Compound & Case & Theory & Remark & Smallest-magnitude principal value of the ²⁹Si hyperfine tensor [MHz] & ²⁹Si A-tensor principal component of second-largest magnitude [MHz] & Largest-magnitude principal value of the ²⁹Si hyperfine tensor [MHz] \\
\hline
c-Si & iron–gallium complex (Fe$_{i}$–Ga$_{Si}$), charge +1, spin 2, about Cs symmetry, nucleus: Si with 4 Si at 2.35 to 2.36 Å, 4.8 Å from the atom with the most spin, mean of 2 alike & HSE06 hybrid DFT & the isotropic part lacks core polarization & -2.27 & -2.31 & -6.23 \\